rev-vdW-DF2 predicts that Na2ReI6 (space group #148) has a net magnetization of 0.33 μB per atom.
PBE predicts that the (110) facet of CrAu4 (space group #87) (9.2 Å thick) has a net magnetization of 0.80 μB per atom.